DFT results

Compound; Symmetry; Theory; E_form [eV atom⁻¹]
K2CaH3F; Immm; PET-MAD-S 1.6 (machine-learned potential); -1.2
hexagonal AuC₂Nb₄S; P-6m2, No. 187; r2SCAN meta-GGA; -0.8
cubic NPdV₃; Pm-3m, No. 221; GAM; -0.3
CsInSe2; C2/c; DFT-LDA; -0.9
tetragonal In₃SbSe₂; I4/mmm, No. 139; r2SCAN-L; -0.4
ScZrCu2; P4mm; HSE06 hybrid DFT; -0.1
orthorhombic CrO₄W; Immm, No. 71; HSE06 hybrid DFT; -2.2
tetragonal Ag₄Sc; I4/m, No. 87; r2SCAN meta-GGA; -0.2
monoclinic BrHIK; Pm, No. 6; PET-MAD-S 1.6 (machine-learned potential); -1.1
rhombohedral Al₂BiO₆Sc; R3, No. 146; r2SCAN meta-GGA; -2.9
tetragonal Ga₄Pt₃Y; P4/mmm, No. 123; r2SCAN+SOC; -0.8
orthorhombic CGe₃NbSi₃; Pmm2, No. 25; r2SCAN meta-GGA; 0.2
hexagonal PdSn; P6₃/mmc, No. 194; PET-OMat-S (machine-learned potential); -0.5
orthorhombic Cu₃Ru₃W₂; Amm2, No. 38; r2SCAN meta-GGA; 0.2
CuFe2IO6; R3; HSE06 hybrid DFT; -0.9
Rb3LaI6; C2/m; DFT (PBEsol); -1.7